PuGe [No. 62], +0.5% biaxial strain in the (100) plane by PBEsol → longest distance from Pu to its first shell of neighbours 3.395 Å, strain normal to the (100) plane -0.503 %